Computed values

Mg2In9Bi intermetallic [P4/mmm, tetragonal], Ca substituting for Mg, 1 out of 4
functional: DFT-PBEsol
density of states within about 0.4 eV of the Fermi level: 0.441 states/eV per atom

Nb2Ti3C5 (niobium titanium carbide) [R-3m, rhombohedral], neutral Ti-site vacancy (site 1 of 2), calculated in a cell of 40 atoms
functional: r2SCAN+SOC
remark: doubtful: the cell's symmetry or starting geometry may have kept it from a lower structure
density of states within about 0.4 eV of the Fermi level: 0.260 states/eV per atom

Co2Pd7Ni5 [P3m1]
functional: DFT-HSE06
remark: doubtful: the cell isn't fully relaxed
density of states within about 0.4 eV of the Fermi level: 0.532 states/eV per atom
spin polarisation near the Fermi level: -52.48 %
largest spin moment on one atom: 2.149 μB

Ca6Zn5Ga intermetallic [C2/m, monoclinic], Al substituting for Zn (site 2 of 3), 1 out of 15
functional: DFT-HSE06
density of states within about 0.4 eV of the Fermi level: 0.488 states/eV per atom

L12 VPd3, Ge substituting for Pd, 1 out of 24
functional: HISS
remark: doubtful
density of states within about 0.4 eV of the Fermi level: 0.217 states/eV per atom
net spin moment of the cell: 16.26 μB

NbNi7 intermetallic [P-6m2, hexagonal], Au substituting for Ni (site 3 of 3), 1 out of 21
functional: DFT-r2SCAN
density of states within about 0.4 eV of the Fermi level: 1.292 states/eV per atom

U3Si (uranium silicide) [I4/mcm, tetragonal], Ge substituting for Si, 12.5% Ge substitution
functional: TM
density of states within about 0.4 eV of the Fermi level: 2.149 states/eV per atom

Sr2CaPd3Sb4 [C222]
functional: DFT-PBEsol
density of states within about 0.4 eV of the Fermi level: 0.420 states/eV per atom

TaMo7 intermetallic [P4/mmm, tetragonal], neutral antisite Mo on the Ta sublattice, calculated in a cell of 32 atoms
functional: DFT-HSE06
density of states within about 0.4 eV of the Fermi level: 0.408 states/eV per atom

Sb5Se8 [F-43m, cubic]
functional: TM
density of states within about 0.4 eV of the Fermi level: 0.212 states/eV per atom

Pt5ZnAs (platinum zinc arsenide) [P4/mmm, tetragonal], neutral interstitial B, calculated in a cell of 28 atoms
functional: HISS
density of states within about 0.4 eV of the Fermi level: 0.167 states/eV per atom

Pd4Si (palladium silicide) [Fdd2, orthorhombic], Ge substituting for Si, 12.5% Ge substitution
functional: WC
remark: doubtful: the cells may differ in a second way, such as a distortion that only some of them made, so their differences needn't come from the stated change
density of states within about 0.4 eV of the Fermi level: 0.475 states/eV per atom

Ti6BP2 [P-62m], neutral H interstitial, 27-atom cell
functional: DFT (LDA)
density of states within about 0.4 eV of the Fermi level: 0.518 states/eV per atom

Be12Fe intermetallic [I4/mmm, tetragonal]
functional: WC
density of states within about 0.4 eV of the Fermi level: 0.214 states/eV per atom

Ca2PtAl3 intermetallic [R-3m, rhombohedral], Mg substituting for Ca, 6.25% Mg substitution
functional: HSE12s
density of states within about 0.4 eV of the Fermi level: 0.368 states/eV per atom

Ba6ZnHg2In3 intermetallic [Immm, orthorhombic]
functional: DFT-r2SCAN
density of states within about 0.4 eV of the Fermi level: 0.737 states/eV per atom
shear modulus (Hill average): 14.58 GPa
Young's modulus (Hill average): 36.55 GPa
highest zone-centre vibration of the computed cell: 91.81 cm⁻¹
energy of mixing from Ba2ZnIn and Ba2HgIn in the Fm-3m structure: -0.070 meV/atom
Poisson's ratio (Hill average): 0.254

ζ′-Au5Sn, Ni substituting for Sn, 1 out of 4
functional: optB86b-vdW
density of states within about 0.4 eV of the Fermi level: 0.419 states/eV per atom

Sr2IrAuC (strontium iridium gold carbide) [P4/mmm, tetragonal], K substituting for Sr, 1 out of 12
functional: DFT-r2SCAN
density of states within about 0.4 eV of the Fermi level: 0.301 states/eV per atom

Ti2C (titanium carbide) [R-3m, rhombohedral], F substituting for C, 1 out of 12
functional: DFT-r2SCAN
density of states within about 0.4 eV of the Fermi level: 0.691 states/eV per atom

LaPdCd intermetallic [P31m, trigonal], neutral antisite Cd on the La sublattice, calculated in a cell of 27 atoms
functional: DFT-r2SCAN
density of states within about 0.4 eV of the Fermi level: 0.650 states/eV per atom

VWCr2 intermetallic [P4/mmm, tetragonal], Mo substituting for W, 1 out of 8
functional: DFT (LDA)
density of states within about 0.4 eV of the Fermi level: 0.634 states/eV per atom

Ti2Ru3Ir3Al4 intermetallic [Imm2, orthorhombic], Rh substituting for Ir (next to 6 Al, 4 Ir, 2 Ru and 2 Ti), 1 out of 6
functional: r2SCAN+rVV10
density of states within about 0.4 eV of the Fermi level: 0.251 states/eV per atom

Ta2V2GeSi [P4mm, tetragonal], In substituting for Ge, 1 out of 4
functional: DFT-r2SCAN
density of states within about 0.4 eV of the Fermi level: 0.489 states/eV per atom

CrRhPtPd intermetallic [Pm, monoclinic], neutral antisite Pd on the Pt sublattice, calculated in a cell of 32 atoms
functional: DFT-PBEsol
density of states within about 0.4 eV of the Fermi level: 0.981 states/eV per atom
net spin moment of the cell: 0.000 μB
largest spin moment on one atom: 1.556 μB